CdPb₄S₂Se₃ [Imm2] by mBEEF => volume 36.2 Å3/atom
Na₄ZnAs₂ [R3̄m] by DFT-r2SCAN => volume 26.7 Å3/atom